First-principles data

At the GGA-PBEsol level, BiPt16Zr (C2/m, no. 12) shows a mean distance from the Zr site to its 12 nearest neighbours of 2.796 Å.